DFT results

DFT (r2SCAN) gives an O atom (bonded to 3 Ga; 3.51 Å from the defect) at an O vacancy (charge 0; the missing O was bonded to 3 Ga; nearest metals Ga at 1.4 Å, Ga at 2.2 Å, Ga at 2.8 Å, Zn at 3.3 Å and Ga at 3.3 Å) in amorphous gallium zinc oxide with an atomic Ga:Zn ratio of 2:1 (remark: not checked against measurements; a learned potential made the glass; with the core hole its sign may differ) an initial-state O 1s binding-energy shift (relative to its element's mean in the defect-free film) of 0.65 eV and an initial-state O 1s binding-energy shift (relative to the same atom without the defect) of 0.00 eV.
DFT (r2SCAN) gives an O atom (bonded to 1 In, 1 Ga and 1 Zn; to 1 In, 2 Ga and 1 Zn without the defect; 3.49 Å from the defect) at an O vacancy (charge +2; the missing O was bonded to 2 Ga and 1 Zn; nearest metals Ga at 1.6 Å, Ga at 2.0 Å, Zn at 2.4 Å, Ga at 3.3 Å and Zn at 3.3 Å) in amorphous InGaZnO_x (In/Ga/Zn molar ratio 1/3/6) (remark: not checked against measurements; a learned potential made the glass; includes a lasting rearrangement of the glass; without the cell's charged background, about 0.2 eV higher per unit of positive charge; with the core hole its sign may differ) an initial-state O 1s binding-energy shift (relative to its element's mean in the defect-free film) of -0.25 eV and an initial-state O 1s binding-energy shift (relative to the same atom without the defect) of -0.07 eV.
DFT (r2SCAN) predicts that an O atom (bonded to 3 Ga; 2.89 Å from the defect) at an O vacancy holding one H (charge +1; as H on metal; the missing O was bonded to 1 In and 2 Ga; nearest metals Ga at 2.1 Å, In at 2.5 Å, Ga at 2.6 Å, Ga at 3.2 Å and Ga at 3.4 Å) in amorphous In-Ga-Zn oxide (In:Ga:Zn = 1:4:1) (remark: not checked against measurements; a learned potential made the glass; without the cell's charged background, about 0.2 eV higher per unit of positive charge; with the core hole its sign may differ) has an initial-state O 1s binding-energy shift (relative to its element's mean in the defect-free film) of -0.49 eV and an initial-state O 1s binding-energy shift (relative to the same atom without the defect) of 0.15 eV.
DFT (r2SCAN) gives an O atom (bonded to 4 In; 2.69 Å from the defect) at interstitial H (charge -1; as H on metal; nearest metals In at 2.0 Å, In at 2.1 Å, In at 2.4 Å, In at 2.8 Å and In at 3.3 Å) in amorphous In2O3 (a-In2O3) (remark: not checked against measurements; a learned potential made the glass; usually not the lowest form at this charge; without the cell's charged background, about 0.2 eV higher per unit of positive charge; with the core hole its sign may differ) an initial-state O 1s binding-energy shift (relative to its element's mean in the defect-free film) of 0.30 eV and an initial-state O 1s binding-energy shift (relative to the same atom without the defect) of -0.05 eV.
DFT (r2SCAN) gives an O atom (bonded to 1 Ga and 2 Zn; 3.11 Å from the defect) at an O vacancy (charge 0; the missing O was bonded to 3 Ga; nearest metals Ga at 1.5 Å, Ga at 1.7 Å, Ga at 2.9 Å, Ga at 3.0 Å and Zn at 3.5 Å) in amorphous gallium zinc oxide with an atomic Ga:Zn ratio of 5:1 (remark: not checked against measurements; a learned potential made the glass; with the core hole its sign may differ) an initial-state O 1s binding-energy shift (relative to its element's mean in the defect-free film) of -0.51 eV and an initial-state O 1s binding-energy shift (relative to the same atom without the defect) of 0.03 eV.
DFT (r2SCAN) predicts that an O atom (bonded to 3 Ga; 2.84 Å from the defect) at an O vacancy holding one H (charge +1; as H on metal; the missing O was bonded to 1 In and 2 Ga; nearest metals Ga at 1.9 Å, Ga at 2.1 Å, In at 2.2 Å, Ga at 3.6 Å and Ga at 3.6 Å) in amorphous indium gallium oxide with an atomic In:Ga ratio of 1:5 (remark: not checked against measurements; a learned potential made the glass; without the cell's charged background, about 0.2 eV higher per unit of positive charge; with the core hole its sign may differ) has an initial-state O 1s binding-energy shift (relative to its element's mean in the defect-free film) of 0.32 eV and an initial-state O 1s binding-energy shift (relative to the same atom without the defect) of 0.12 eV.
DFT (r2SCAN) gives an O atom (bonded to 4 In; 2.97 Å from the defect) at an O vacancy holding one H (charge -1; as H on metal; the missing O was bonded to 2 In and 1 Ga; nearest metals Ga at 1.6 Å, In at 1.9 Å, In at 2.4 Å, In at 3.1 Å and Ga at 3.1 Å) in amorphous In-Ga oxide (In:Ga = 2:1) (remark: not checked against measurements; a learned potential made the glass; metals trap two of the electrons, and in HSE06 such forms are almost never as stable as charge +1; without the cell's charged background, about 0.2 eV higher per unit of positive charge; with the core hole its sign may differ) an initial-state O 1s binding-energy shift (relative to its element's mean in the defect-free film) of 0.02 eV and an initial-state O 1s binding-energy shift (relative to the same atom without the defect) of -0.03 eV.
DFT (r2SCAN) predicts that an O atom (bonded to 1 In and 2 Ga; 3.52 Å from the defect) at interstitial H (charge +1; as a hydroxyl; nearest metals Ga at 2.3 Å, Zn at 2.5 Å, In at 2.6 Å, Ga at 3.0 Å and In at 3.2 Å) in amorphous InGaZnO_x (In/Ga/Zn molar ratio 2/3/1) (remark: not checked against measurements; a learned potential made the glass; without the cell's charged background, about 0.2 eV higher per unit of positive charge; with the core hole its sign may differ) has an initial-state O 1s binding-energy shift (relative to its element's mean in the defect-free film) of 0.30 eV and an initial-state O 1s binding-energy shift (relative to the same atom without the defect) of 0.11 eV.
DFT (r2SCAN) predicts that an O atom (bonded to 1 Ga and 2 Zn; 3.38 Å from the defect) at interstitial H (charge -1; as H on metal; nearest metals Zn at 1.6 Å, Zn at 1.7 Å, Zn at 2.5 Å, Zn at 3.0 Å and Ga at 3.0 Å) in amorphous gallium zinc oxide with an atomic Ga:Zn ratio of 1:5 (remark: not checked against measurements; a learned potential made the glass; usually not the lowest form at this charge; includes a lasting rearrangement of the glass; without the cell's charged background, about 0.2 eV higher per unit of positive charge; with the core hole its sign may differ) has an initial-state O 1s binding-energy shift (relative to its element's mean in the defect-free film) of -0.34 eV and an initial-state O 1s binding-energy shift (relative to the same atom without the defect) of -0.23 eV.
DFT (r2SCAN) predicts that an O atom (neighbours Ga at 2.00 Å (which has 5 O), In at 2.09 Å (5 O), In at 2.13 Å (6 O)) in amorphous indium gallium oxide with an atomic In:Ga ratio of 1:1 (quenched structure 7, no defects) (remark: not checked against measurements; a learned potential made the glass) has an initial-state O 1s binding-energy shift (relative to its element's mean in the defect-free film) of -0.32 eV.
DFT (r2SCAN) predicts that an O atom (bonded to 3 In and 1 Zn; 2.65 Å from the defect) at an O vacancy (charge +2; the missing O was bonded to 3 In and 1 Zn; nearest metals In at 2.2 Å, In at 2.3 Å, Zn at 2.7 Å, In at 2.7 Å and In at 3.4 Å) in amorphous indium zinc oxide with an atomic In:Zn ratio of 5:1 (remark: not checked against measurements; a learned potential made the glass; without the cell's charged background, about 0.2 eV higher per unit of positive charge; with the core hole its sign may differ) has an initial-state O 1s binding-energy shift (relative to its element's mean in the defect-free film) of 0.46 eV and an initial-state O 1s binding-energy shift (relative to the same atom without the defect) of 0.46 eV.
DFT (r2SCAN) gives an O atom (bonded to 2 In and 2 Zn; to 2 In and 1 Zn without the defect; 3.05 Å from the defect) at an O vacancy holding one H (charge -1; as H on metal; the missing O was bonded to 3 In and 1 Zn; nearest metals In at 1.9 Å, In at 2.1 Å, In at 2.6 Å, Zn at 2.7 Å and In at 2.9 Å) in amorphous In-Zn oxide (In:Zn = 2:1) (remark: not checked against measurements; a learned potential made the glass; it may ionize in a larger cell; metals trap two of the electrons, and in HSE06 such forms are almost never as stable as charge +1; without the cell's charged background, about 0.2 eV higher per unit of positive charge; with the core hole its sign may differ) an initial-state O 1s binding-energy shift (relative to its element's mean in the defect-free film) of 0.41 eV and an initial-state O 1s binding-energy shift (relative to the same atom without the defect) of 0.35 eV.